First-principles data

HfZrN2O (Cm), +1.5% biaxial strain in the (010) plane | r2SCAN (remark: doubtful) | electron effective mass: 1.86 m_0